[DFT-PBEsol] Ru(0001) covered by a quarter monolayer of hcp-hollow O in a (2×2) structure, band of the in-plane vibration of H bonded to three Ru (the higher in wavenumber of 2 such; one mode per cell) at the reacting site after the step MeOH → OMe* + H* (MeOH dissociates at a bond to H), 1.0 nm² surface cell (remark: not checked against measurements; the product may have lower forms): IR intensity per cell with the field normal to the surface = 0.8 km/mol
[HISS] N vacancy plus H close to the interface between Al2SiO5 and the (0001) face of GaN, 1.5 Å deep in GaN, interface 1, Ga-face (0001) GaN/Al2SiO5 (remark: one site in one model; the defect moves or rebonds away from this site; includes a wider rearrangement of the stack; the passivant doesn't stay bonded at the defect; its depth differs with its charge; not checked against measurements): passivation energy ΔE_pass w.r.t. molecular H2 at E_F − E_VBM = E_g/2 in GaN (< 0 if exothermic) = 0.47 eV
[harmonic transition-state theory on optB88-vdW//rev-vdW-DF2] cyclo[C(CH3)(SiH)CHCHCHCH]* → cyclo[C(CH3)(Si)CHCHCHCH]* + H* on the Si-terminated HfSi(210) surface (b < c < a setting) (remark: the same calculation in rev-vdW-DF2 missed its lab check on barriers): log10(k_f/s⁻¹) at 200 °C = 7.4, log10(k_f/s⁻¹) at 300 °C = 8.5, log10(k_f/s⁻¹) at 400 °C = 9.3, log10 of the reverse reaction rate per site in s⁻¹ at unit coverages and 300 °C = 11.1
[CCSD(T)//ωB97X-D3(BJ)] gaseous Se(tBu)2, name: bis(tert-butyl)selenium: vertical ionization energy = 7.87 eV
[HISS] missing Si atom close to the SiO2/Si(111) heterointerface, 4.0 Å into the Si from interface 1, at a site bonded to 4 Si (remark: one site in one model; a nearby site is lower; a lower state of another sort isn't counted; the same calculation in HSE06 missed its lab check): U_eff = E(q+1) + E(q−1) − 2E(q) at q = +1 = 0.33 eV, U_eff = E(q+1) + E(q−1) − 2E(q) at q = 0 = 0.92 eV, U_eff = E(q+1) + E(q−1) − 2E(q) at q = -1 = 0.46 eV
[rev-vdW-DF2] bare Rh(111), ordered monolayer of the carboxylic acid C7H6O2 (R-COOH → RCOO* + ½ H2, R = phenyl), 3.22 molecules per nm², 1 per cell (remark: this kind of calculation missed its lab check): SAM thickness (uncoated surface's top atom to molecules' top atom, H atoms excluded) = 7.0 Å
[r²SCAN + T-matrix and Boltzmann transport] argutite (GeO2), tungsten-on-germanium substitution (WGe), charge state +1, 1 unpaired electron, free-carrier scattering neglected, defect concentration 1×10²⁰ cm⁻³, directionally averaged (remark: this method missed its lab check on dopants that give free carriers; the defect's scattering is probably a little low; leaves out scattering by the defect's spin or reorientation): phonon thermal conductivity at room temperature with defect-induced force-constant changes but no mass difference = 49.9 W/(m K)
[DFT-r2SCAN] fluorine substituting for oxygen in amorphous indium gallium zinc oxide (In:Ga:Zn = 3:1:1), defect charge +1, fluoride anion with In–F bonds of 2.17 Å, 2.31 Å and 2.51 Å (remark: a learned potential made the glass): harmonic frequency of the defect's highest localized mode with the host clamped = 353 cm^-1, Bader effective charge of that F = -0.81 e
[LAK ΔSCF on r²SCAN geometries] amorphous multicomponent oxide with In, Ga and Zn cations in a mole ratio of 2:1:2, O atom (of a hydroxyl; neighbours In at 2.07 Å (which has 6 O), In at 2.17 Å (5 O); H at 0.979 Å; 0.98 Å from the defect) at interstitial H (charge +1; as a hydroxyl; nearest metals In at 2.5 Å, In at 2.5 Å, In at 2.7 Å, Zn at 3.0 Å and In at 3.3 Å) (remark: a learned potential made the glass; without the cell's charged background, about 0.2 eV higher per unit of positive charge): O 1s XPS binding energy shift vs. the mean over O atoms in the defect-free film = 1.21 eV
[r²SCAN ΔSCF on r²SCAN+rVV10 geometries] TiN(111), with a full layer of NH in the places of the next N, C atom (bonded to O and 2 C, and to Ti of the surface) of intact adsorbed hexafluoroacetylacetone (enol), coverage 1.08 per nm² (remark: its lab check passed, but had no case like this; an idealized termination; a bond of the surface opens): C 1s binding energy (referenced to the Fermi level, calibrated to one measured line) = 285.67 eV
[optB88-vdW//rev-vdW-DF2] SiI2OH* → SiI2* + OH* on Si-terminated Mo5Si3(110) (remark: the same calculation in rev-vdW-DF2 missed its lab check): transition-state energy relative to the adsorbed reactant = 0.55 eV
[r²SCAN+rVV10] N adsorbed on clean InP(110), coverage 2.7 nm⁻², 1.47 nm² supercell (remark: a rebuilt layer, which a real surface needn't reach): back-bond scission count per cell = 7
[DD-r²SCAN] zinc-blende AsGa, osmium-on-gallium substitution (OsGa), spin state with total moment 0 μB for defect charge +1 and 1 μB for defect charge 0 (remark: from an extrapolated curve; such barriers missed their lab check, and real ones can be far lower): ΔE_b for electron capture, q = +1 (classical, from potential energy curves along the configuration coordinate) = 0.33 eV
[DFT-r2SCAN] an O vacancy holding one H in amorphous In-Ta oxide (In:Ta = 5:1), mean over sites (remark: a learned potential made the glass; not checked against measurements; leaves out levels buried in the valence band, so may be too shallow): filled Kohn-Sham defect level relative to the conduction band minimum, charge -1 = -0.66 eV
[r²SCAN ΔSCF on r²SCAN+rVV10 geometries] (111) facet of MgO, hydroxylated to 13.1 bridging OH per nm², Hf atom (bonded to 4 N, and to O of the surface) of intact adsorbed Hf(NMe2)4, adsorbed at a surface density of 1.09 × 10¹⁴ per cm² (remark: its lab check passed, but had no case like this; its calibration, in a metal, may not carry over; less sure for a transition metal in a compound): Hf 4f7/2 BE (vs. E_vac of the adsorbate-free surface, one-point calibration to experiment) = 18.77 eV
[optB88-vdW on rev-vdW-DF2 geometries] clean Ir(111), ordered monolayer of the phosphonic acid C18H39O3P (R-PO(OH)2 → RPO3* + H2, R = octadecyl), coverage 5.24 molecules nm⁻², 1 per surface cell (remark: not checked against measurements; a thicker slab probably binds a little more strongly): ΔE_rxn per molecule (vs uncoated surface + gas, negative if favourable) = -2.94 eV